First-principles data

WOBr4 in I4 / r²SCAN+rVV10 (remark: doubtful) / orientationally averaged effective hole mass (harmonic average) 0.818 mₑ